With r2SCAN, we obtain for GaAlIn2N3Sb (Pm) an average distance from Ga to its 2 nearest neighbors of 2.022 angstrom and an average distance from Al to its 2 nearest neighbors of 1.849 angstrom.
With PBEsol, we obtain for La4Al3Ga (Cm) an average distance from Ga to its 2 nearest neighbors of 2.589 angstrom and an average distance from Al to its 2 nearest neighbors of 2.607 angstrom.
With PBEsol, we obtain for ordered LaAl0.25Ga0.75 (Cm) an average distance from Ga to its 2 nearest neighbors of 2.581 angstrom and an average distance from Al to its 2 nearest neighbors of 2.575 angstrom.
Calculations on La3Y3In2GaGe3 (C2) with r2SCAN yield an average distance from Ga to its 2 nearest neighbors of 2.653 angstrom and an average distance from In to its 2 nearest neighbors of 2.796 angstrom.